| Crystal | Space group | System | Theory | Remark | Result |
|---|---|---|---|---|---|
| process e⁻ + InCl₂(NH₃) → InCl₂⁻ + NH₃ (DEA, gas phase) | - | - | r²SCAN-D4//ωB97X-D3(BJ) | not checked against measurements | thermochemical threshold at 0 K -2.28 eV |
| WC | P-6m2 | H trapped at a vacancy of W | r²SCAN+rVV10 on rescaled r²SCAN geometries | not checked against measurements | base-10 logarithm of the number of vacancies per host atom needed to bind half of the hydrogen atoms at 100 °C -13.6; base-10 logarithm of the number of vacancies per host atom needed to bind half of the hydrogen atoms at 400 °C -8.0; base-10 logarithm of the number of vacancies per host atom needed to bind half of the hydrogen atoms at 800 °C -5.4 |
| N/Ru(0001) with 7.9 N atoms nm⁻² adsorbed on the originally clean surface | - | 0.76 nm² supercell | RPBE//r²SCAN+rVV10 | r2SCAN+rVV10 missed its lab check on level shifts | WF 5.71 eV; ΔΦ relative to the unmodified surface 0.91 eV |
| [GaCl(H₂O)₅]²⁺ in aqueous solution | - | S = 0 state in an octahedral environment | ωB97M-V/SMD//B3LYP-D4 with no outer waters | - | HOMO eigenvalue -10.993 eV; LUMO level (possibly a diffuse orbital) 0.122 eV; solvation free energy (continuum model) -1014.2 kJ/mol; dipole moment relative to the centre of mass 13.76 D |
| amorphous InGaZnO_x (In/Ga/Zn molar ratio 3/1/2) | - | In atom (bonded to 5 O; 3.30 Å from the defect) at interstitial H (charge +1; as a hydroxyl; nearest metals Zn at 2.3 Å, Ga at 2.4 Å, Zn at 2.7 Å, In at 2.8 Å and Ga at 2.9 Å) | HSE06 on r²SCAN geometries | such values missed their lab check, which had only other elements; a learned potential made the glass | ¹¹⁵In quadrupole coupling C_Q (eQV_zz/h) -304 MHz |
| SiBr adsorbed on W(110) | - | - | rev-vdW-DF2 | - | net QTAIM charge on the adsorbate -0.34 e; ΔΦ (after minus before adsorption) at one adsorbate per 1.14 nm² 0.18 eV; largest harmonic frequency of the adsorbed species 502 cm⁻¹ |
| (101)-oriented anatase-phase TiO₂ with HF adsorbed on its previously bare surface at an areal density of 3.4 nm⁻² | - | 1.16 nm² supercell | r²SCAN+rVV10 | a rebuilt layer, which a real surface needn't reach | mean net atomic charge (Bader) before modification, surface O that gains 1 added H neighbours -1.04 e; mean net atomic charge (Bader) after modification, surface O with 1 added H neighbors -1.22 e; initial mean bond distance to back-bonded Ti neighbors, intact bonds, for surface O that takes up 1 added H 1.829 Å; mean bond distance from surface O carrying 1 added H to its back-bonded Ti neighbors, intact bonds, after modification 1.993 Å |
| beta-silicon nitride | - | N-site Se (SeN), 3-fold Si-coordinated N site, mean distance 1.73 Å, total magnetic moment 0 μB for q = +1 and 1 μB for q = 0, metastable configuration for q = +1 | HSE06 | one charge is never the lowest (negative U); from an extrapolated curve; such values missed their lab check | Franck–Condon energy E_FC in final charge state 0, from the ground-state geometry of initial charge state +1 2.22 eV |
| amorphous InGaZnO_x (In/Ga/Zn molar ratio 3/1/1) | - | O atom (bonded to 3 In and 1 Ga at 1.98 to 2.18 Å), quenched sample no. 4, free of defects | r²SCAN with semicore states | such values missed their lab check; a learned potential made the glass | C_Q(¹⁷O) 1.73 MHz |
| amorphous In-Ga-Zn oxide (In:Ga:Zn = 2:1:1) | - | O atom (bonded to 4 In; 3.77 Å from the defect) at interstitial H (charge -1; as a hydroxyl; nearest metals Ga at 2.4 Å, Ga at 2.7 Å, In at 2.7 Å, Ga at 2.8 Å and Ga at 3.1 Å) | LAK on r²SCAN geometries | such values missed their lab check; a learned potential made the glass; the structure isn't a minimum in HSE06; it may ionize in a larger cell; metals trap two of the electrons, and in HSE06 such forms are almost never as stable as charge +1 | C_Q(¹⁷O) -2.12 MHz |
| V_O–H complex near the Si(001)/Si₄O₅N₂ interface | - | distance from interface 1 into the amorphous Si₄O₅N₂: 0.3 Å | HSE06 | one site in one model; not checked against measurements | binding energy (positive if bound) relative to interstitial H 4.3 Å into the amorphous Si4O5N2 (Fermi level at the VBM of Si) 0.90 eV; binding energy (positive if bound) relative to interstitial H 4.3 Å into the amorphous Si4O5N2 (Fermi level at mid-gap of Si) 0.90 eV |
| hexagonal niobium disilicide | P6₂22, No. 180 | Si interstitial (Siᵢ), interstitial void site, not a split interstitial, lowest-energy configuration found | RPBE + dilute-defect thermodynamics with r²SCAN vibrations | not checked against measurements | log10 c_eq (per lattice site) at 400 °C, stoichiometric composition -22.8; base-10 logarithm of the equilibrium number of defects per lattice site at 400 °C in off-stoichiometric material with 0.2 at.% excess niobium -29.4; base-10 logarithm of the equilibrium number of defects per lattice site at 400 °C in off-stoichiometric material with 0.2 at.% excess silicon -16.6 |